Calculated properties

r²SCAN+rVV10 gives a surface Rh atom (bonded to 9 Rh, and to S of the adsorbate; 0.1 Å above the adsorbate-free surface's top heavy atom) beside reacted H2S (split into S (on Rh) and 2 × H (on Rh)) on clean Rh(111) surface (surface coverage 1.01 nm⁻²) (remark: other products may be lower) a shortest Rh–Rh bond length of 2.63 angstrom, a maximum bond distance r_max(Rh–Rh) of 2.75 angstrom and a substrate–adsorbate bond distance d(Rh–S) of 2.22 angstrom.